First-principles data

[GGA-PBEsol] BaPdAg2 (R-3m): E_form = -0.2 eV atom⁻¹
[M06-SX] tetragonal BSi2P (#122): harmonic average of the effective mass of holes over crystal directions = 0.273 m_e
[vdW-DF-C09] cubic tungsten(VI) sulfide (WS3) (#221): aggregate compressional wave velocity VP = 5.956 km s⁻¹, vt (polycrystal) = 3.083 km s⁻¹, Debye temperature derived from elastic moduli = 350.4 K
[r2SCAN+D4] trigonal In7GaTe3Se5 (#156), neutral In vacancy (site 1 of 7), 48-atom simulation cell, with respect to the elemental phases (remark: doubtful: it includes the strain energy of another functional's geometry): formation energy E_f = 3.2 eV
[GGA-PBEsol] tetragonal V4W3Mn (#123), neutral vanadium-on-Mn antisite, 32 atoms per supercell: D(E) averaged from about 0.4 eV below to about 0.4 eV above EF = 0.777 states/eV per atom
[r²SCAN] orthorhombic NbSe5 (#63), two-dimensional crystal, 1L (remark: doubtful): electron work function = 4.4 eV
[HSE] tetragonal beryllium diphosphide (BeP2) (#92), (001) surface plane, 8.5 Å thick: calculated minimum direct energy gap = 2.359 eV
[GGA-PBEsol] ZrTaC2 (P3m1): D(E) averaged from about 0.4 eV below to about 0.4 eV above EF = 0.267 states/eV per atom